Computed values

Crystal; Space group; Theory; Result; experiment
MnPS4; I-4; DFT-r2SCAN; "mass density 2.59 g cm⁻³; energy above the convex hull of competing phases 100 meV per atom; cohesive energy 3.53 eV/atom"; -
FeLa3SrN4; P4/nmm, no. 129; PBEsol+Gutzwiller; "mass enhancement in the Gutzwiller approximation 1.90; Gutzwiller linear specific-heat coefficient γ per f.u. 39.9 mJ/(mol K²); √⟨m_z²⟩ on the most magnetic site (DFT+Gutzwiller) 1.97 Bohr magnetons"; -
HgAgSCl; Pbam, no. 55; DFT-HSE06; calculated electronic band gap 2.31 eV; -
Ga2Ni2Ba; Cmcm, no. 63; DFT-r2SCAN; E_f -0.36 eV/atom; -
TlS; R-3m; r2SCAN+rVV10; E_f -0.33 eV/atom; TlS (I4/mcm): formation enthalpy = -52.72 kJ/mol (298 K)
Li3Y2P3; R-3m; r2SCAN with spin-orbit coupling; "spin splitting at the top of the valence band with the r2SCAN meta-GGA 0.000 meV; r2SCAN Rashba coefficient αR at the valence band maximum 0.00 eV Å; r2SCAN spin splitting at the conduction band minimum 0.000 meV; r2SCAN Rashba coefficient αR at the CBM 0.00 eV Å; valley splitting energy at the top of the valence band with the r2SCAN meta-GGA 0.000 meV"; -
antifluorite K2O; -; DD-r2SCANH; lowest direct band-to-band transition energy minus band gap in DD-r2SCANH 0.49 eV; -
orthorhombic CsSnBr3; Pnma; HSEsol; average volume per atom 37.8 Å3/atom; -